Calculated properties

formula  symmetry  method  remark  energy of mixing from FePtNi6 and FePtMn6 in the P-6m2 structure [meV/atom]
FePtMn2Ni4  Amm2  DFT (r2SCAN)  doubtful: it includes the strain energy of another functional's geometry  -298.2
FePtMn3Ni3  Pm  PET-OMat-S (machine-learned potential)  doubtful: the cell and its end members may not have kept one structure  30.54